r2SCAN+rVV10//rev-vdW-DF2 gives the reaction Ru(C2H5)Cp(CO)2(g) → Ru(s) + 3/2 C2H4(g) + 2 C2H2(g) + 2 CO(g) (remark: this method missed its lab check, putting depositions too far uphill) an electronic energy of reaction of 7.34 eV, a Gibbs free energy change at 200 °C for gaseous reactants and products each at 1 bar of 3.57 eV, a Gibbs free energy change at 300 °C for gaseous reactants and products each at 1 bar of 2.87 eV and a Gibbs free energy change at 400 °C for gaseous reactants and products each at 1 bar of 2.17 eV.

RPBE//rev-vdW-DF2 predicts that the reaction MoCp(CO)2(NO)(g) + 2 O2(g) → Mo(s) + 7 CO(g) + 5/2 H2(g) + 1/2 N2(g) (remark: this method missed its lab check, putting depositions too far uphill) has an electronic energy of reaction of -2.10 eV, a Gibbs free energy change at 200 °C for gaseous reactants and products each at 1 bar of -7.79 eV, a Gibbs free energy change at 300 °C for gaseous reactants and products each at 1 bar of -8.80 eV and a Gibbs free energy change at 400 °C for gaseous reactants and products each at 1 bar of -9.81 eV.

RPBE//rev-vdW-DF2 gives the reaction Rh(C2H4)2(acac)(g) + 23/4 O2(g) → Rh(s) + 2 C2H4(g) + 5 CO2(g) + 7/2 H2O(g) (acac: acetylacetonate) (remark: this method missed its lab check, putting depositions too far uphill) an electronic energy of reaction of -23.48 eV, a Gibbs free energy change at 200 °C for gaseous reactants and products each at 1 bar of -25.99 eV, a Gibbs free energy change at 300 °C for gaseous reactants and products each at 1 bar of -26.51 eV and a Gibbs free energy change at 400 °C for gaseous reactants and products each at 1 bar of -27.02 eV.

rev-vdW-DF2 predicts that the reaction Ir(C2H4)2(acac)(g) + 1/6 Zn(C2H5)2(g) → Ir(s) + 1/6 Zn(g) + 2 C2H4(g) + 11/6 C2H2(g) + 2 CO(g) + 5/2 H2(g) (acac: acetylacetonate) (remark: this method missed its lab check, putting depositions too far uphill) has an electronic energy of reaction of 7.51 eV, a Gibbs free energy change at 200 °C for gaseous reactants and products each at 1 bar of 1.43 eV, a Gibbs free energy change at 300 °C for gaseous reactants and products each at 1 bar of 0.36 eV and a Gibbs free energy change at 400 °C for gaseous reactants and products each at 1 bar of -0.71 eV.